Calculated properties

With HSE06 hybrid DFT, we obtain for the V$_{N}$–Ga$_{Al}$ pair in wurtzite aluminum nitride (charge 0, spin 1/2, about C1 symmetry, nucleus: N with 4 Al at 1.87 to 1.89 Å, 4.44 Å from the atom with the most spin) a net p-electron spin within the atom's projector augmented-wave sphere of 0.023 electrons.
With HSE06 on r2SCAN geometries, we obtain for an O atom (bonded to 1 In, 1 Ga and 1 Zn; 3.52 Å from the defect) at an O vacancy (charge +2; the missing O was bonded to 4 Zn; nearest metals Zn at 2.2 Å, Zn at 2.5 Å, Zn at 2.6 Å, Ga at 3.3 Å and Ga at 3.6 Å) in amorphous In-Ga-Zn oxide (In:Ga:Zn = 1:1:2) (remark: such values missed their lab check; a learned potential made the glass) a ¹⁷O C_Q of 4.38 MHz.